First-principles data

At the r2SCAN+U+rVV10 level, monoclinic RbLiMoCl6 [C2] shows a mean electron effective mass of 29.00 electron masses.